Simulation summary

crystal	space group	case	functional	remark	result
Si-N bond breaking by acid hydrolysis (H3O⁺ in water, Si3N4 cluster model Si(NH2)2(OH)-NHSiH3)	-	extra explicit waters: 3, etchant: 1 M, mechanism: associative	LC-ωPBE-D3(BJ)/SMD//B3LYP-D4	this method missed its lab check; the change with temperature is unreliable; probably overstates the barrier, as another protonated group would leave first; ωB97M-V's Si-N barriers are far below those from measured etch rates	log₁₀(k_TST/s⁻¹) per bond (80 °C, [etchant] = 1 M) 5.0; log₁₀(k_TST/s⁻¹) per bond (160 °C, [etchant] = 1 M) 6.2
the bcc Mo(110) / 2 atomic planes of rock-salt TiN(001) / bcc Mo(110) junction	-	listed from the bottom up, matched at 7:5:7 surface cells, strained by up to 2.6%, each crystal's close-packed rows turned from the last one's by 9° then 9°	LAK + Landauer transport	the same calculation in r2SCAN missed its lab check on sharp joins of pure metals; an idealized interface	resistance–area product (RA) 1.60 fΩ m²; mean electron reflectivity 65.3 %; Landauer conductance divided by cross-sectional area 0.4072 ×10¹⁵ S/m²
rutile GeO2	P42/mnm	Na migration by the interstitial mechanism, path: the lowest for long-range travel along one line, charge +1	HSE06 hybrid DFT	not checked against measurements	lowest principal value of the elastic dipole difference, saddle point minus orientation-averaged ground state (positive = expansive) -0.9 eV; second-largest eigenvalue of the migration dipole tensor P_sad − ⟨Pgs⟩, ground state averaged over its orientations, positive sign for dilation 1.7 eV; max. principal value of the migration dipole tensor, transition state minus orientational average of the ground state (> 0 for expansion) 1.7 eV
extra Ca atom in amorphous SiOₓ with x = 1.5	-	for q = 0, averaged over cells with only the lowest-energy site of each counted	r2SCAN meta-GGA	this method missed its lab check; the glass is a bond-switching model; charge or spin leaves the guest in some cells	nearest-neighbor distance of Ca 2.20 angstrom
wurtzite InN	P63mc	interstitial B	DD-RSH-CAM + a hydrogenic model with r2SCAN's band mass	an unsure finite-size correction; a lower state may be missing; this method missed its lab check	(2+/3+) triple donor level above the valence band 0.63 eV; (2+/3+) triple donor level below the conduction band 0.05 eV; (+/2+) double donor level above the valence band 0.66 eV; (+/2+) double donor level below the conduction band 0.02 eV; (0/+) donor level above the valence band 0.68 eV; (0/+) donor level below the conduction band 0.00 eV
reaction Co(Me-amd)* + H* → Co* + HMe-amd* on Al/Co-terminated CoAl(110)	-	HMe-amd: N,N'-dimethylacetamidine, Me-amd: N,N'-dimethylacetamidinate	RPBE//rev-vdW-DF2	this method puts whole depositions too far uphill; may include the slab's own magnetism; the program warned about an electronic state	ΔE_rxn (species adsorbed separately) 0.42 eV
Sc in place of Al paired with Sc in place of Al at the 180° domain wall on (11-20) in wurtzite AlN	-	the armchair inversion boundary, charge 0, defect at (0.333, 0.667, 0) and (-0.667, -0.333, 0) of the non-polar parent's cell, one defect per 107 Å² of wall, wall moving held flat	PBEsol on r2SCAN+rVV10 geometries	not checked against measurements	Ea for domain-wall motion past the defect (overall, easy direction) 1.978 eV; Ea for domain-wall motion past the defect (overall, hard direction) 1.978 eV; ΔE‡ for motion of the undefected domain wall, same area of wall 1.873 eV
fluorinated anatase TiO2(101), with 10.3 F per nm²	-	ligand transfer F* + TiCl4 → Cl* + TiFCl3, which hands Cl to a top Ti atom (originally bonded to 4 O and 2 F), 1.16 nm² cell	r2SCAN+rVV10	-	Cl-Ti separation at the saddle point (bond formed in the reaction) 2.34 angstrom; Ti-F separation at the saddle point (bond formed in the reaction) 1.81 angstrom; Ti-Cl separation at the saddle point (bond broken in the reaction) 2.76 angstrom; F-Ti separation at the saddle point (bond broken in the reaction) 2.60 angstrom; lower bound on the imaginary-mode wavenumber of the transition state 75 cm⁻¹
free-standing (101) slab of polar orthorhombic (Pca21) ZrO2 with 4 cation layers	-	[001] polar axis, 1×2 in-plane supercell, 1 extra O²⁻ on the positive surface and 1 missing from the negative surface per 74 Å²	r2SCAN on r2SCAN+rVV10 geometries	not checked against measurements; it may have no barrier to the lower form; only metastable	surface formation energy (mean of both faces) 1.68 J/m^2; relative energy with the bulk monoclinic (P21/c) phase set to zero 1023.6 meV per cation; energy change ΔE on adding charges to the faces of the bare film, per pair (negative if exothermic) -0.544 eV; ΔE_vac (P+ surface minus P− surface) -0.03 eV
gas-phase reaction Sn(NEtMe)2 → Sn(NHMe)(NEtMe) + C2H4	-	-	transition-state theory on ωB97M(2)//PBE0-D3(BJ)	not checked against measurements	base-10 logarithm of the high-pressure limiting rate constant (in s⁻¹) at 200 °C -16.4; base-10 logarithm of the high-pressure limiting rate constant (in s⁻¹) at 300 °C -11.2; base-10 logarithm of the high-pressure limiting rate constant (in s⁻¹) at 400 °C -7.4
amorphous InGaZnO4 (cooled at 270 K/ps)	-	O atom (bonded to 2 In and 1 Ga; 3.11 Å from the defect) at an O vacancy holding one H (charge +1; as H on metal; the missing O was bonded to 2 In, 1 Ga and 1 Zn; nearest metals Ga at 1.8 Å, In at 2.2 Å, In at 2.3 Å, Zn at 2.4 Å and In at 3.6 Å)	r2SCAN meta-GGA	not checked against measurements; a learned potential made the glass; without the cell's charged background, about 0.2 eV higher per unit of positive charge; with the core hole its sign may differ	initial-state oxygen 1s core-electron binding energy minus its mean value in the film without defects -0.07 eV; defect-induced initial-state shift in the O 1s binding energy of the same atom 0.20 eV
adsorbate-free Ru(0001)	-	surface Ru atom (bonded to 9 Ru, and to F of the adsorbate; level with the adsorbate-free surface's top heavy atom; one of 2 alike) beside intact adsorbed SF4, surface concentration Γ = 0.99 nm⁻²	r2SCAN on r2SCAN+rVV10 geometries	at best metastable, as a reacted form is lower	ground-state QTAIM charge of Ru 0.16 e; QTAIM charge of Ru in the presence of the core hole, including the hole's charge -0.13 e